Computed values

Task: estimate the r2SCAN result for RbLiAmO3 (space group Cmcm).
Answer: mean Bader basin volume (Rb) 25.7 Å³, mean Bader basin volume (Li) 2.8 Å³, mean Bader basin volume (Am) 16.7 Å³ and mean Bader basin volume (O) 16.8 Å³

Q: What does r2SCAN give for tetragonal ZrTiCuAu (space group P4mm)?
A: The shear modulus is 58.8 GPa, the Young's modulus is 154 GPa, the Poisson ratio is 0.31, the density is 9.72 g/cm³, the hydrostatic bulk modulus is 133 GPa and the universal anisotropy index is 0.58.

Task: estimate the r2SCAN+U result for Ba2CeUO6 (space group I4/m).
Answer: site moments (Ce) 0.94 μB and site moments (U) -0.90 μB

Q: What does r2SCAN give for the 151Eu Mössbauer spectrum of monoclinic Eu5O4(SeO3)2Br3 (space group C2/m)?
A: The mean isomer shift against EuF3 is 0.5 mm/s.